According to r²SCAN, Y6C2PS3 (space group C2/m) has a shear modulus G of 73.9 GPa, a modulus of elasticity of 179 GPa, a Poisson coefficient of 0.21, a theoretical density of 4.72 g/cc, a bulk modulus −V(∂P/∂V) of 103 GPa and a universal anisotropy of 0.20.

At the r²SCAN level, BaCr2P2 (space group I4/mmm) shows a shear modulus G of 37.9 GPa, a modulus of elasticity of 94.1 GPa, a Poisson coefficient of 0.24, a theoretical density of 4.90 g/cc, a bulk modulus −V(∂P/∂V) of 61.1 GPa and a universal anisotropy of 0.29.